Calculated properties

r2SCAN run on Ag2 Ga8 Zn1 (C2/m, no. 12) finished: states at the Fermi level = 0.30 per eV per atom
r2SCAN run on Ba2SnGe2 (Cmmm) finished: states at the Fermi level = 0.35 per eV per atom